Calculated properties

According to transition-state theory on ωB97M-V//r2SCAN+rVV10, BCl3 adsorbed on SiOCH, modeled as methylated amorphous SiO2 with 2.8 Si-CH3 and 1.4 OH per nm² (A = 1.45 nm² per cell) (remark: not checked against measurements; one patch of a glass that a learned potential made; the slab may have a lower form) has a log10 of the rate coefficient for molecular desorption in s⁻¹ at 150 °C of 11.8 and a log10 of the rate coefficient for molecular desorption in s⁻¹ at 250 °C of 12.8.